According to r2SCAN, Mg$_{2}$CoIr$_{5}$B$_{2}$ (P4/mbm) has an electric field gradient (EFG) V$_{zz}$ at magnesium nuclei of -0.44 ×10²¹ V/m², a Mg quadrupolar asymmetry parameter η$_{Q}$ of 0.49, a Mg quadrupolar coupling magnitude of 2.10 MHz, a highest Mg NQR frequency of 0.604 MHz, an electric field gradient (EFG) V$_{zz}$ at cobalt nuclei of 1.28 ×10²¹ V/m² and a Co quadrupolar asymmetry parameter η$_{Q}$ of 0.00.
At the r2SCAN+rVV10 level, Sc$_{5}$SnBi$_{4}$ (I4/m) shows a ρλ along the worst axis of 34.8 ×10⁻¹⁶ Ω m².
At the r2SCAN level, BaSrRh₂Sn₂ (P4mm) shows a DOS at the Fermi level (SOC included) of 0.93 per eV per atom.
At the r2SCAN+rVV10 level, C$_{12}$H$_{18}$N$_{2}$S$_{4}$ (P2$_{1}$/c) shows a per-atom electron population of the occupied C(2p) states of 2.9, a band center ε_2p − E$_{VBM}$ of occupied C states of -5.05 eV, a per-atom electron population of the occupied H(1s) states of 0.7, a band center ε_1s − E$_{VBM}$ of occupied H states of -5.36 eV, a per-atom electron population of the occupied N(2p) states of 3.7 and a band center ε_2p − E$_{VBM}$ of occupied N states of -3.20 eV.